Calculated properties

r2SCAN+D3(BJ) predicts that Y2H2ClI3 [P3m1] has a computed band gap of 3.43 eV.